First-principles data

| formula | space group | case | functional | remark | result |
|---|---|---|---|---|---|
| Mg<sub>2</sub>Pd | I4/mcm, #140 | (101) face, 8.4 Å film | r2SCAN+SOC | - | mean density of states in a window of roughly ±0.2 eV centred on E<sub>F</sub> 0.359 states/eV per atom |
| BaAg<sub>2</sub>Al<sub>2</sub> | P4/nmm, #129 | (100) face, 4.6 Å film | HSE06 | - | mean density of states in a window of roughly ±0.2 eV centred on E<sub>F</sub> 0.448 states/eV per atom |
| Pt<sub>4</sub>NiCu<sub>5</sub> | - | thin (100)-oriented layer, about 13 Å thick (on the ordered crystal's own axes), with Ag for the outermost Cu | MS-B86bl | - | mean density of states in a window of roughly ±0.2 eV centred on E<sub>F</sub> 0.560 states/eV per atom; DOS spin polarization near E<sub>F</sub> -15.82 %; maximum spin magnetic moment on a single atom 1.016 μB |
| Rh<sub>5</sub>Al | P4/mmm, #123 | (110) face, 7.7 Å film | r²SCAN | - | mean density of states in a window of roughly ±0.2 eV centred on E<sub>F</sub> 1.506 states/eV per atom |
| Pt<sub>2</sub>NiCuAl<sub>6</sub> | Cm, #8 | - | PBEsol | - | mean density of states in a window of roughly ±0.2 eV centred on E<sub>F</sub> 0.214 states/eV per atom; Hill-averaged shear modulus G<sub>H</sub> 81.77 GPa; aggregate Young's modulus Y (VRH) 206.6 GPa; ν<sub>VRH</sub> 0.264; longitudinal wave speed c<sub>L</sub> in a polycrystal 5.849 km s⁻¹; polycrystalline transverse sound velocity 3.314 km s⁻¹ |
| Ca<sub>6</sub>PdBi<sub>2</sub> | - | thin (10-10)-oriented layer, about 7 Å thick (on the ordered crystal's own axes) | PBEsol | - | mean density of states in a window of roughly ±0.2 eV centred on E<sub>F</sub> 0.542 states/eV per atom |
| HfZr<sub>2</sub>Ag | P4/mmm, #123 | (110) face, 11.1 Å film | LDA | doubtful | mean density of states in a window of roughly ±0.2 eV centred on E<sub>F</sub> 1.281 states/eV per atom |
| La6Ru2Zn | C2/m | (010) surface, 7.8 Å film | HSE06 | - | mean density of states in a window of roughly ±0.2 eV centred on E<sub>F</sub> 0.768 states/eV per atom |
| Hf<sub>3</sub>Ti<sub>2</sub>Se<sub>8</sub>Te<sub>2</sub> | Cm, #8 | 2D form, 1 layer | rev-vdW-DF2 | - | mean density of states in a window of roughly ±0.2 eV centred on E<sub>F</sub> 0.247 states/eV per atom |
| Ti<sub>4</sub>C<sub>2</sub>SbP | P-6m2, #187 | (11-20) face, 4.8 Å film | r²SCAN | - | mean density of states in a window of roughly ±0.2 eV centred on E<sub>F</sub> 0.484 states/eV per atom |
| Y<sub>3</sub>Co<sub>2</sub>Ni | P4/mmm, #123 | (110) face, 9.4 Å film | WC | - | mean density of states in a window of roughly ±0.2 eV centred on E<sub>F</sub> 0.930 states/eV per atom; DOS spin polarization near E<sub>F</sub> -34.02 %; maximum spin magnetic moment on a single atom 0.792 μB |
| CaC<sub>12</sub> | P6/mmm, #191 | 2D form, 2 layers | r2SCAN+D3(BJ) | - | mean density of states in a window of roughly ±0.2 eV centred on E<sub>F</sub> 0.184 states/eV per atom |
| BaSrGe2 | Pmc21 | (010) surface, 18.8 Å film | PBEsol | - | mean density of states in a window of roughly ±0.2 eV centred on E<sub>F</sub> 0.599 states/eV per atom |
| TaNi<sub>2</sub>Al<sub>5</sub> | I4/mmm, #139 | - | PBEsol | - | mean density of states in a window of roughly ±0.2 eV centred on E<sub>F</sub> 0.290 states/eV per atom; Hill-averaged shear modulus G<sub>H</sub> 91.26 GPa; aggregate Young's modulus Y (VRH) 227.6 GPa; C<sub>11</sub> 269.1 GPa; C<sub>12</sub> 72.57 GPa; C<sub>13</sub> 108.0 GPa |
| Ti<sub>6</sub>Ta<sub>2</sub>Mo | P-3, #147 | (11-20) face, 15.7 Å film | r²SCAN | - | mean density of states in a window of roughly ±0.2 eV centred on E<sub>F</sub> 1.081 states/eV per atom |
| YTi<sub>2</sub>Co<sub>2</sub> | I4/mmm, #139 | (100) face, 12.3 Å film | LDA | - | mean density of states in a window of roughly ±0.2 eV centred on E<sub>F</sub> 1.034 states/eV per atom |